First-principles data

Q: What does r²SCAN give for Ca<sub>2</sub>HgO<sub>4</sub> (R-3m)?
A: The crystal density is 5.16 g/cm3 and the crystal binding energy relative to isolated atoms is 4.25 eV per atom.

Task: estimate the r²SCAN result for Cu<sub>4</sub>Mo<sub>5</sub>O<sub>17</sub> (P-1).
Answer: crystal density 5.35 g/cm3, signed distance to the hull of all other phases (positive above) 1 meV per atom and crystal binding energy relative to isolated atoms 5.26 eV per atom

Q: What does r²SCAN+rVV10 give for Li2Ca2SiTe (Pmc21)?
A: The magnetization M is 0.00 μB per atom.

Q: What does r²SCAN give for C<sub>6</sub>LiN<sub>2</sub>NaTa<sub>7</sub> (P3m1)?
A: The V/N is 12.0 Å3/atom.

Q: What does r²SCAN give for Ge<sub>4</sub>Hg<sub>10</sub>PbTe<sub>20</sub> (I-4)?
A: The incompressibility is 28 GPa.

Task: estimate the r²SCAN result for HKO (P2<sub>1</sub>/c).
Answer: computed E<sub>gap</sub> 4.56 eV

Q: What does a fit to the RPA's screening (on r²SCAN's bands) give for Al<sub>3</sub>GaSb<sub>4</sub> (P-43m)?
A: The inverse screening length is 1.13 Å⁻¹.

Q: What does r²SCAN give for NiO<sub>8</sub>OsSr<sub>4</sub> (Cmmm) (remark: the magnetic order is undecided)?
A: The highest magnetic moment on any atom is 1.62 μ_B, the volume magnetization μ<sub>0M</sub> is 0.24 T, the absolute value of the spin polarization at E<sub>F</sub> is 100 % and the energetic preference for ferromagnetism over the lowest-lying alternative ordering is 2 meV per magnetic atom.

Q: What does r²SCAN give for Ti2CuAu2 (I4/mmm)?
A: The computed E<sub>gap</sub> is 0.00 eV.

Task: estimate the r²SCAN result for GeIn<sub>4</sub>Mg<sub>2</sub>Na<sub>8</sub>S<sub>11</sub>Se<sub>4</sub>SnTe (P1).
Answer: incompressibility 27 GPa

Q: What does r²SCAN+rVV10, without spin-orbit coupling, averaged at 300 K, over all directions give for GeLi<sub>2</sub>Se<sub>3</sub> (Cmc2<sub>1</sub>)?
A: The direction-averaged hole mass is 0.76 m_e.

Task: estimate the r²SCAN+U result for BaBi<sub>4</sub>O<sub>15</sub>Ti<sub>4</sub> (Cmc2<sub>1</sub>).
Answer: shear modulus 49 GPa and E 122 GPa

Q: What does r²SCAN give for Mg5Ag9 (P4/mmm)?
A: The shear modulus is 20 GPa and the E is 55 GPa.

Q: What does r²SCAN give for AlCu<sub>2</sub>Sr<sub>2</sub> (Immm) (element: Ga)?
A: The mean binding energy of gallium atoms occupying interstitial voids is 0.730 eV per atom, the relative volume change on filling with gallium is 18.5 % and the ΔE vs. competing phases (Ga-filled host) is 93 meV per atom.

Q: What does r²SCAN give for AgLi<sub>5</sub>O<sub>4</sub> (C2/m)?
A: The crystal density is 3.39 g/cm3 and the crystal binding energy relative to isolated atoms is 3.82 eV per atom.

Q: What does r²SCAN+rVV10 give for Bi2In3S7 (Cmc21)?
A: The V/N is 24.5 Å3/atom.

Task: estimate the r²SCAN result for the (11-20) surface of SrLaAsTe (R3m) (remark: on (11−20), next to As, La and Sr).
Answer: E<sub>FS</sub>(H<sub>2</sub> dissociation, adjacent fragments, r²SCAN) -0.35 eV

Task: estimate the r²SCAN+U result for the neutral O vacancy (VO) in O<sub>53</sub>Ta<sub>2</sub>Ti<sub>24</sub> (C2).
Answer: change in total supercell magnetisation on introducing a vacancy 0.00 μ_B

Q: What does r²SCAN+U+rVV10 give for Mo<sub>2</sub>O<sub>13</sub>Re<sub>2</sub> (Cmc2<sub>1</sub>)?
A: The V/N is 12.8 Å3/atom.

Q: What does r²SCAN give for B<sub>5</sub>CsF<sub>20</sub>Mg<sub>2</sub> (R3m)?
A: The V/N is 13.4 Å3/atom.

Task: estimate the HSE06 result for Cd<sub>2</sub>F<sub>6</sub>Mg<sub>2</sub>O (Fd-3m).
Answer: computed minimum direct energy gap 4.44 eV and computed band gap including spin-orbit coupling 4.40 eV

Q: What does HSE06 give for BeMgSe<sub>2</sub> (I-42d)?
A: The V/N is 21.3 Å3/atom.

Task: estimate the r²SCAN result for Be<sub>3</sub>O<sub>12</sub>Si<sub>3</sub>Zn<sub>4</sub> (211) (P-43n).
Answer: surface energy 0.85 J m⁻²

Task: estimate the r²SCAN+U result for Al<sub>4</sub>BeNiO<sub>8</sub> (R-3m).
Answer: crystal density 4.08 g/cm3 and signed distance to the hull of all other phases (positive above) 5 meV per atom

Q: What does r²SCAN give for Al23Ge6MoO48 (Pm) (remark: the magnetic order is undecided)?
A: The magnetization M is 0.04 μB per atom.

Task: estimate the r²SCAN result for B<sub>4</sub>HMgSc<sub>3</sub> (P3m1) (remark: the magnetic order is undecided).
Answer: magnetization M 0.00 μB per atom

Task: estimate the r²SCAN+rVV10 result for BaO<sub>4</sub>Sr<sub>3</sub> (Pm-3m).
Answer: formation enthalpy -2.95 eV per atom

Task: estimate the r²SCAN result for PtCu2Ag5 (P4/mmm).
Answer: shear modulus 43 GPa and E 117 GPa

Q: What does r²SCAN give for NbPbTiW (I4/mmm)?
A: The formation enthalpy is -0.02 eV per atom.

Q: What does PBEsol give for Ta12Ag6N5 (C2/m)?
A: The V/N is 14.6 Å3/atom.

Q: What does HSE06 give for GaGd<sub>3</sub>O<sub>6</sub> (Cmc2<sub>1</sub>)?
A: The computed minimum direct energy gap is 5.43 eV and the computed band gap including spin-orbit coupling is 5.26 eV.

Q: What does HSE06 give for As<sub>7</sub>Ga<sub>8</sub>Sb (F-43m)?
A: The magnetization M is 0.00 μB per atom.